DFT results

rhombohedral PtAg2Cu3 [#160] by GGA-PBEsol → ΔHf 0.1 eV atom⁻¹
Ge7C [Imm2] by HSE06 → calculated ε(lowest unoccupied) − ε(highest occupied) 0.026 eV
triclinic LuAlNb2O8 [#1], Hf_Nb (6-fold site), site fraction 1/6 by HSE06 → calculated max. energy gap near EF 2.729 eV, calculated ε(lowest unoccupied) − ε(highest occupied) 2.729 eV, net magnetic moment of the simulation cell (spin only) 1 μ_B, maximum spin magnetic moment on a single atom 0.756 μ_B
trigonal Ni2H [#164], (10-11) surface plane, 9.6 Å thick layer by MVS → total magnetic moment per atom 0.4 μ_B/atom
tetragonal Mg3YPd4 [#123], Lu_Y, site fraction 1/4 by MS-B86bl → electronic DOS in a window of about ±0.4 eV centered on the Fermi energy 0.393 states/eV per atom
HfSnPtSe6, sheet by r2SCAN+D3(BJ)-ATM → IP 6.0 eV
Ti3C2O [C2/m], (010) surface, 9.1 Å film by r²SCAN → mean NN distance 2.067 Å, height difference between the highest and lowest nuclei in the film 7.672 Å, shortest interatomic distance 2.023 Å
cubic PtAg3 [#221], Ga_Ag, site fraction 1/24 by optB86b-vdW (remark: doubtful: it includes the strain energy of another functional's geometry) → substitution energy -1.2 eV
rhombohedral Pt2AuSn4 [#166], (10-11) surface plane, 11.3 Å thick layer by BEEF-vdW → electronic DOS in a window of about ±0.2 eV centered on the Fermi energy 0.325 states/eV per atom
hexagonal SrHg3 [#194], (0001) surface plane, 5.1 Å thick layer by r²SCAN → workfunction 3.3 eV
trigonal Ti3S4Se2 [#156], Te_Se (site 2 of 2), site fraction 1/8 by HSE06+D3(BJ) → substitution energy 0.7 eV
Mg2YPt9 [P4/mmm], Ag substituting for Mg, 1 in 4 by OFR2 → electronic DOS in a window of about ±0.4 eV centered on the Fermi energy 0.806 states/eV per atom
tetragonal Ge3Si5 [#115], Al_Si (next to 2 Ge and 2 Si), site fraction 1/20 by r²SCAN → calculated max. energy gap near EF 0.518 eV, calculated ε(lowest unoccupied) − ε(highest occupied) 0.000 eV
KCoCl3, thin film exposing the (10-10) face, thickness ≈ 12 Å, indices referred to the ordered cell, Rb substituted for the outermost K by GGA-PBEsol → total magnetic moment per atom 0.6 μ_B/atom
rhombohedral In3Se4 [#166], Sb_In (6-fold site), site fraction 1/12 by rVV10 → electronic DOS in a window of about ±0.4 eV centered on the Fermi energy 0.280 states/eV per atom
tetragonal Hf2Ga2Al [#127] by GGA-PBEsol → electronic DOS in a window of about ±0.4 eV centered on the Fermi energy 0.442 states/eV per atom
W3Te4, (10-11) film, about 14 Å thick, with Se for the outermost Te by HSE12s → calculated energy gap 0.0 eV
double perovskite strontium aluminum tantalate [#225] by HSEsol → calculated max. energy gap near EF 5.224 eV, calculated ε(lowest unoccupied) − ε(highest occupied) 5.224 eV
tetragonal BaAuZn2Ga [#107], Hf_Ba, site fraction 1/5 by optB88-vdW (remark: doubtful: it includes the strain energy of another functional's geometry) → substitution energy 2.2 eV
monoclinic V9W2 [#12] by r²SCAN → average bond length from W to its 8 closest atoms 2.627 Å
cubic MgPtCuIn [#216], (110) surface plane, 9.0 Å thick layer by GGA-PBEsol (remark: doubtful) → electronic DOS in a window of about ±0.2 eV centered on the Fermi energy 0.298 states/eV per atom
monoclinic KNaTl2O2 [#8], Pb_Tl (site 1 of 2), site fraction 1/12 by GGA-PBEsol → substitution energy 0.3 eV
SnSi4Ge5 [Imm2] by r²SCAN → a-axis lattice constant 4.005 Å, unit-cell parameter b 4.005 Å, c-axis length 28.32 Å
tetragonal Ca2AlO4 [#139] by GGA-PBEsol → electronic DOS in a window of about ±0.4 eV centered on the Fermi energy 0.733 states/eV per atom